Computed values

With HSE, we obtain for a Ge-on-Bi substitution (Ge_Bi) (site 2 of 2) in SrBi₂ZrO₆ (R3, no. 146) (site fraction 1/8) a substitutional energy of 0.00 eV.
Calculations on neutral Nb on the Ta site (Nb_Ta) (next to 12 Co, 3 Ta and 1 W) in Ta₂NbWCo₈ (P3m1, no. 156) (36-atom supercell, referenced to the pure elements) with r²SCAN yield a formation energy E_f of 0.09 eV.
With r²SCAN, we obtain for Pt substituting for Au in Ca4AuGa3 (Pmm2) (1 in 4) a substitutional energy of -0.59 eV.
With r²SCAN, we obtain for the (001) surface of ScZr2Bi (Cmcm) (6.4 Å film) a density of states N(E) averaged over approximately EF ± 0.2 eV of 0.976 states/eV per atom.
With GW (G0W0@r2SCAN), we obtain for neutral Ge on the Hf site (Ge_Hf) (site 2 of 2) in Hf₂TiGeO₈ (P2, no. 3) (36-atom host supercell) a computed largest eigenvalue gap in the neighborhood of the Fermi level of 5.174 eV and a computed HOMO-LUMO energy gap ΔEHL of 5.174 eV.
Calculations on the (11-20) surface plane of ordered Cd₀.₂Hg₀.₈Se₀.₄Te₀.₆ (R3m, no. 160) (slab thickness = 4.5 Å) with HSE yield a computed Eg of 2.01 eV.
Calculations on the (001) surface plane of CuMoO₄-III (P-1, no. 2) (slab thickness = 11.6 Å) with r²SCAN (remark: not the ground state) yield a surface energy of 0.42 J/m².
Calculations on the (001) surface plane of Y₂Pt₆Al (C2/m, no. 12) (slab thickness = 6.0 Å) with r2SCAN+SOC yield a workfunction of 4.59 eV.
With r²SCAN, we obtain for CuPd₁₅Ag₂₀ (Cm, no. 8) a density of states N(E) averaged over approximately EF ± 0.4 eV of 0.348 states/eV per atom.
Calculations on Se substituting for P in Cs2PtP2 (C2/c) (1 in 12) with GGA-PBEsol yield a total magnetic moment per cell of 1 μ_B and a maximum spin magnetic moment on a single atom of 0.298 μ_B.
Calculations on a vanadium-on-Hf substitution in Hf₂Zr₃TiN₆ (C2/m, no. 12) (site fraction 1/6) with r2SCAN+rVV10 yield a density of states N(E) averaged over approximately EF ± 0.4 eV of 0.350 states/eV per atom, a spin polarization near the Fermi level of -3.43 % and a maximum spin magnetic moment on a single atom of 1.791 μ_B.
Calculations on the (100) surface plane of TaSi₂C₃ (I-4m2, no. 119) (slab thickness = 4.8 Å) with GGA-PBEsol yield a density of states N(E) averaged over approximately EF ± 0.2 eV of 0.416 states/eV per atom.
Calculations on a Sc-on-Ta substitution (Sc_Ta) in ordered Hf₀.₅Ti₀.₅TaGe (I4mm, no. 107) (site fraction 1/10) with PET-MAD-S 1.6 (machine-learned potential) yield a substitutional energy of 0.23 eV.
Calculations on the (100) surface plane of CdZn₂O₃ (I-4m2, no. 119) (slab thickness = 9.9 Å) with GGA-PBEsol yield a VBM depth below vacuum of 5.76 eV.
With DFT-LDA, we obtain for ordered Cs₀.₂₅Rb₀.₇₅MgP (I4mm, no. 107) (remark: doubtful: it includes the strain energy of another functional's geometry) a formation enthalpy of -0.68 eV atom⁻¹.
With GGA-PBEsol, we obtain for Ga substituting for Si in GeSiN2O (Cc) (25% Ga) a total magnetic moment per cell of 0.999 μ_B and a maximum spin magnetic moment on a single atom of 0.185 μ_B.